First-principles data

TASK on r2SCAN geometries run on Si₃Ge (P-4m2) doped with 1.9×10²⁰ cm⁻³ phosphorus (1.56% of the Ge sites), ordered alloy, periodic array of neutral dopants, at the undoped r2SCAN lattice, no spin-orbit coupling (remark: the same calculation in HSE06 missed its lab check) finished: optical effective mass m*_opt from rigidly filling the undoped host's conduction band with as many electrons = 0.446 mₑ, unscreened plasmon energy of the undoped host at matched electron density in the rigid-band approximation (RBA) = 0.763 eV
ωB97M-V//ωB97X-D3(BJ) run on gaseous Al(hfac), name: (hexafluoroacetylacetonato)aluminium (remark: not checked against measurements) finished: vertical IE = 8.46 eV, adiabatic ionization energy (AIE) = 7.91 eV, EA_vert = 1.65 eV, EA_ad = 2.22 eV, anion vertical electron detachment energy (VEDE) = 2.75 eV
harmonic transition-state theory on r2SCAN+rVV10//rev-vdW-DF2 run on the reaction CH3CH* → CH2CH* + H* on Si-terminated Mo3Si(110) (remark: the same calculation in rev-vdW-DF2 missed its lab check on barriers) finished: log10 of the forward rate constant in s⁻¹ at 200 °C = 7.7, log10 of the forward rate constant in s⁻¹ at 300 °C = 8.5, log10 of the forward rate constant in s⁻¹ at 400 °C = 9.1, log10 kb (s⁻¹ per site, unit coverages) at 300 °C = 10.3
transition-state theory on ωB97M-V//r2SCAN+rVV10 run on a-SiO₂ (4.1 OH/nm²), reaction CCTBA → Co2(CO)5(C6H10)* + CO (CCTBA = dicobalt hexacarbonyl tert-butylacetylene), 1.45 nm² cell, gas at 10 Pa (remark: r2SCAN+rVV10 missed its lab check on sticking probabilities; a lower path may exist; its electronic state is in doubt; one patch of a glass that a learned potential made; the saddle may be that of another motion; the slab has a lower form) finished: Arrhenius activation energy Ea with the adsorbed state as initial state, T = 250 °C = 1.50 eV, log10(k/s⁻¹) from the adsorbed state at 250 °C = 0.7, log10 of the rate constant of the reverse reaction in s⁻¹ at 250 °C = 9.9, log10 of the reactive uptake coefficient at 250 °C = -8.8